DFT results

Ag3AuAl4 (space group P4/mmm) by MS0 => average DOS within approximately ±0.2 eV of the Fermi level 0.246 states/eV per atom